Within r2SCAN, Ho6OsO12 in R-3 is found to have a total mag. moment w/o 4f contribution of 0.00 μB per formula unit.
Within r2SCAN+U, tetragonal BaPr₂CuO₅ in #127 is found to have a total mag. moment w/o 4f contribution of 1 μB per formula unit and a magnetization excluding 4f moments of 0.087 T.